DFT results

According to WC, Mg$_2$PbSnSe$_2$Te$_2$ (No. 156) (biaxial ε$_∥$ = -2%, (0001) plane) (remark: doubtful) has an average electron effective mass of 0.39 m0. At the PBEsol+D3(BJ) level, ordered Cd$_{0.5}$Mg$_{0.5}$Se$_{0.5}$Te$_{0.5}$ (No. 160) shows an average electron effective mass of 0.13 m0. According to GGA-PBEsol, Tl4CdHgSi2Se8 (P-42m) has an average electron effective mass of 0.40 m0. According to LDA, Al$_2$B$_4$N$_3$As$_3$ (No. 38) has an average electron effective mass of 0.39 m0. According to r²SCAN, ordered In$_{0.2}$Sc$_{0.8}$N (No. 87) (biaxially strained by +1.5% in the (001) plane, cell otherwise fixed) has an average electron effective mass of 0.54 m0. At the rev-vdW-DF2 level, Mo4SSe3Te4 (Cm) shows an average electron effective mass of 0.59 m0. At the r²SCAN level, CaRb$_2$Se$_2$O$_8$ (No. 166) (biaxial ε$_∥$ = -2.25%, (0001) plane) shows an average electron effective mass of 0.52 m0. At the AM05 level, BiCa$_2$NaO$_5$ (No. 71) shows an average electron effective mass of 0.53 m0. At the r²SCAN level, ZnCd$_5$S$_2$Te$_4$ (No. 8) (biaxial ε$_∥$ = -1.5%, (001) plane) shows an average electron effective mass of 0.11 m0. At the AM05 level, HgZn$_2$S$_2$Te (No. 119) (at a pressure of 3 GPa) shows an average electron effective mass of 0.09 m0. At the HSE level, rhombohedral Sr2AsBr (R-3m, rhombohedral) (at the lattice parameters of Sr2AsCl) shows an average electron effective mass of 0.40 m0. According to HSE, CdMnMg$_2$SeTe$_3$ (No. 6) (cell parameters taken from Mg$_2$CdHgSeTe$_3$) has an average electron effective mass of 0.17 m0. At the r²SCAN level, ordered LiMg$_{0.5}$Cd$_{0.5}$N (No. 160) (cell parameters taken from Li$_2$MgZnN$_2$) shows an average electron effective mass of 0.23 m0. According to rev-vdW-DF2, magnesium metagermanate (MgGeO$_3$) (No. 11) has an average electron effective mass of 0.37 m0. At the GGA-PBEsol level, Li2Ta2SeTe3 (P3m1) shows an average electron effective mass of 0.41 m0. According to HSE, LN-type zinc tin trioxide (biaxial ε$_∥$ = -0.75%, (11$\bar{2}$0) plane) has an average electron effective mass of 0.24 m0. At the HLE16 level, BaSr2Mg3O6 (C2) shows an average electron effective mass of 0.50 m0. At the rVV10 level, C3H5NS2 (P-1) (at 1.5 GPa) shows an average electron effective mass of 2.56 m0. At the LDA level, ordered LaTa$_{0.5}$Nb$_{0.5}$N$_2$O (No. 6) shows an average electron effective mass of 1.04 m0. According to M06-SX, BiBa$_4$Te$_2$I (No. 139) (remark: doubtful) has an average electron effective mass of 0.32 m0. At the rVV10 level, LiH$_4$PCO$_3$ (No. 14) (uniaxial ε_[010] = +2.4%, ε$_⊥$ = 0) shows an average electron effective mass of 0.60 m0. According to HSE, VSc$_2$PO$_8$ (No. 119) has an average electron effective mass of 1.53 m0. At the BEEF-vdW level, Zn$_6$PbS$_7$ (No. 160) (cell parameters taken from CdZn$_6$S$_7$) shows an average electron effective mass of 1.08 m0. According to r²SCAN+rVV10, ZrBi$_2$Ag$_2$O$_4$Se$_2$ (No. 139) has an average electron effective mass of 0.25 m0.